Calculated properties

We ran r2SCAN with HSE06 band edges on an O self-interstitial in tetragonal SrZrO3 (remark: further charges may be stable; The perfect crystal gains by a distortion that a defect or a carrier set off in another calculation, so it is probably unstable at 0 K, and these numbers are for the undistorted form) and found that its transition level above valence band (+2/0) is 0.50 eV, its transition level below conduction band (+2/0) is 4.73 eV, its transition level above valence band (0/-2) is 2.38 eV and its transition level below conduction band (0/-2) is 2.85 eV.
We ran r2SCAN+rVV10 with HSE06 band edges on Zn incorporated on the In sublattice in InSb and found that its transition level above valence band (0/-1) is 0.02 eV and its transition level below conduction band (0/-1) is 0.35 eV. Experimentally, InSb (F-43m) has a defect level above the valence band of 8 meV (for Zn, acceptor) and a defect level above the valence band of 9.1 meV (for Zn, acceptor, In site, far-infrared absorption).
When Te incorporated on the As sublattice in monoclinic Ba3Si2As4 in C2/c (site 8f at 0.24 0.43 0.25) is calculated with HSE06, the transition level above valence band (+1/0) is 1.31 eV and the transition level below conduction band (+1/0) is 0.02 eV.
We ran r2SCAN with HSE06 band edges on Al vacancy in ScAl3C3 in P63/mmc (site 4f at 1/3 2/3 0.63) and found that its transition level above valence band (+3/-3) is 0.21 eV and its transition level below conduction band (+3/-3) is 0.54 eV.
We ran r2SCAN with HSE06 band edges on N on O's site in CaZn(CO3)2 in R-3 (remark: further charges may be stable) and found that its transition level above valence band (0/-1) is 2.88 eV and its transition level below conduction band (0/-1) is 3.30 eV.
When an interstitial H atom in monoclinic YP5 in P2_1/m is calculated with r2SCAN with HSE06 band edges, the transition level above valence band (+1/0) is 0.67 eV and the transition level below conduction band (+1/0) is 0.04 eV.
When an interstitial H atom in stannite Cu2BeSnS4 is calculated with r2SCAN with HSE06 band edges (remark: further charges may be stable), the transition level above valence band (+1/-1) is 0.90 eV and the transition level below conduction band (+1/-1) is 0.26 eV.
We ran HSE06 on a Tb antisite on the Cs site in orthorhombic CsTbZnSe3 in Cmcm (remark: 4f levels left out) and found that its transition level above valence band (+2/+1) is 2.16 eV, its transition level below conduction band (+2/+1) is 0.83 eV, its transition level above valence band (+1/0) is 2.25 eV, its transition level below conduction band (+1/0) is 0.74 eV, its transition level above valence band (0/-1) is 2.59 eV and its transition level below conduction band (0/-1) is 0.39 eV.
We ran HSE06 on a vacancy on the S sublattice in tetragonal Cd4BeS5 in I-4 (site 2c at 0 0.5 0.25) and found that its transition level above valence band (+2/0) is 1.41 eV and its transition level below conduction band (+2/0) is 1.19 eV.
We ran r2SCAN+rVV10 with HSE06 band edges on C incorporated on the Sb sublattice in orthorhombic Sr2MgBiSb in Cmc2_1 and found that its transition level above valence band (0/-1) is 0.49 eV and its transition level below conduction band (0/-1) is 0.68 eV.
We ran r2SCAN with HSE06 band edges on Si incorporated on the N sublattice in pyrite-type GeN2 and found that its transition level above valence band (+3/+2) is 0.08 eV, its transition level below conduction band (+3/+2) is 3.78 eV, its transition level above valence band (+2/+1) is 0.32 eV, its transition level below conduction band (+2/+1) is 3.54 eV, its transition level above valence band (+1/0) is 0.79 eV and its transition level below conduction band (+1/0) is 3.07 eV.
When N incorporated on the S sublattice in orthorhombic SrSnS3 in Pnma (site 4c at 0.47 0.25 0.1) is calculated with r2SCAN with HSE06 band edges, the transition level above valence band (+1/0) is 0.66 eV, the transition level below conduction band (+1/0) is 0.95 eV, the transition level above valence band (0/-1) is 0.70 eV and the transition level below conduction band (0/-1) is 0.91 eV.